| Crystal | Space group | System | Functional | Remark | Result |
|---|---|---|---|---|---|
| ClFN2Sr4 | R-3m | - | hybrid DFT (HSE06) | - | density 4.272 g/cm³; mean nearest-neighbor separation 2.684 angstrom; a 3.831 angstrom; lattice parameter c 39.71 angstrom; mean Cl-site bond distance (CN = 6) 3.127 angstrom |
| 1T-zirconium ditelluride | - | - | DFT-LDA | - | density of states within about 0.2 eV of the Fermi energy 0.344 states/eV per atom; average Fermi velocity 5.645 10⁵ m/s |
| LuNb2ScSi2 | P21/m | - | DFT (r2SCAN) | - | density 6.701 g/cm³; mean nearest-neighbor separation 2.750 angstrom |
| CsK2Ag3C6 | C2/m | on the lattice of RbK2Ag3C6 | hybrid DFT (HSE06) | doubtful | electron effective mass 0.52 m_e |
| BiO6PbSbSr | F-43m | - | MS2 | - | hole effective mass mh* harmonically averaged over directions 0.611 m_e |
| Hf4Si2CP | P-3m1 | - | hybrid DFT (HSE06) | - | calculated energy band gap 0.0 eV |
| VTiSe3Te | Cm | - | OFR2 | - | magnetization M 0.2 Bohr magnetons per atom |
| GeO8SrV2 | P-3 | - | PET-MAD-S 1.6+D3(BJ) (machine-learned potential) | without LO-TO splitting | maximum zone-center phonon frequency (no LO-TO splitting) 974 1/cm |
| Zr4TiTaN6 | Amm2 | +1% biaxial strain in the (100) plane | DFT (r2SCAN) | - | cell volume per atom 12 A^3/atom |
| GaLi2Rh | F-43m | (001) plane strained biaxially by +1.2% | DFT (PBEsol) | - | density 5.840 g/cm³; mean nearest-neighbor separation 2.583 angstrom; minimum first-shell distance around Li 2.583 angstrom; first-shell Li bond distance (max.) 2.583 angstrom; strain component in the direction normal to (001) -1.427 % |
| NbW2Co4 | I4mm | - | PET-OMat-S (machine-learned potential) | - | C11 183.2 GPa; C12 261.9 GPa; C13 152.3 GPa; C33 307.2 GPa; C44 68.66 GPa |
| AlCu2Sr2 | R-3m | (0001) plane strained biaxially by +1.2% | HSEsol | - | density of states within about 0.2 eV of the Fermi energy 0.515 states/eV per atom |
| CoMoRu | P63/mmc | - | DFT (PBEsol) | - | density of states within about 0.2 eV of the Fermi energy 0.671 states/eV per atom |
| AgHoO2 | R-3m | - | DFT (PBEsol) | not the ground state | largest local spin magnetic moment μ_spin 3.821 μB |
| Nb5IrGa2 | I4/mmm | - | DFT (PBEsol) | - | bulk elastic modulus 195 GPa |
| C14H16Cu2N8S4 | P-1 | at a pressure of 2 GPa | rVV10 | - | calculated energy band gap 0.3 eV |
| Ag3AlF8 | C222 | uniaxial strain ε = +1% along [100] | DFT (r2SCAN) | - | cell volume per atom 15 A^3/atom |
| C4H15B11Br6Sn | P-1 | - | rVV10 | - | ΔHf -0.3 eV atom⁻¹ |
| NbZn4 | R-3m | keeping the NbAu4 lattice | DFT (PBEsol) | - | density of states within about 0.2 eV of the Fermi energy 0.595 states/eV per atom |
| ordered Sb2S1.5SeTe0.5 | P3m1 | uniaxial strain ε = +0.75% along [1-100] | r²SCAN+D3(BJ) | - | elastic strain energy 0.310 meV atom⁻¹; applied uniaxial stress (σ > 0 for tension) 0.510 GPa |
| InOSn3 | Cmcm | - | DFT (r2SCAN) | - | density of states within about 0.2 eV of the Fermi energy 0.371 states/eV per atom |
| rock-salt zirconium monosulfide | Fm-3m | - | r²SCAN+rVV10 | - | density of states within about 0.2 eV of the Fermi energy 0.640 states/eV per atom; average Fermi velocity 7.998 10⁵ m/s |
| Co3GaRu2 | Cmmm | - | DFT (PBEsol) | - | density 10.48 g/cm³; mean nearest-neighbor separation 2.421 angstrom; a 4.134 angstrom; lattice constant b 12.64 angstrom; lattice parameter c 2.722 angstrom; mean Ru-site bond distance (CN = 8) 2.548 angstrom |
| Lu3SSe2 | Immm | - | PET-MAD-S 1.6 (machine-learned potential) | - | cell volume per atom 21 A^3/atom |
| ordered CdSe0.25Te0.25S0.5 | Amm2 | (100) plane strained biaxially by +0.8% | PET-OMat-S+D3(BJ) (machine-learned potential) | - | elastic strain energy 0.845 meV atom⁻¹; avg. in-plane stress (+ = tension) 0.600 GPa |
| IrLaNbO6 | P-31c | - | DFT (PBEsol) | - | cell volume per atom 14 A^3/atom |
| ordered MnAu5Al0.5In0.5 | I4/mmm | without spin polarization | BEEF-vdW | - | density of states within about 0.4 eV of the Fermi energy 1.410 states/eV per atom; total energy relative to the ferromagnetically initialized calculation 2444 meV per Mn atom |
| MoCr3Al2C2 | P3m1 | - | HSEsol+SOC | - | density of states within about 0.2 eV of the Fermi energy 0.330 states/eV per atom |
| In4NSb3 | I222 | at 8 GPa | PET-OMat-S (machine-learned potential) | - | cell volume per atom 22 A^3/atom |
| As4AuFe | P2/m | - | DFT (PBEsol) | - | density of states within about 0.2 eV of the Fermi energy 0.428 states/eV per atom |
| Ti5NbCu6 | Immm | on the lattice of Ti5NbIr6 | DFT (r2SCAN) | - | density of states within about 0.4 eV of the Fermi energy 1.024 states/eV per atom |
| CCrHfN | P21/c | - | hybrid DFT (HSE06) | - | calculated energy band gap 0.0 eV |